Q: What does DFT-r2SCAN give for SnPbYI₇ (space group Cm)?
A: The hole conductivity effective mass (directional harmonic mean) is 1.602 m₀.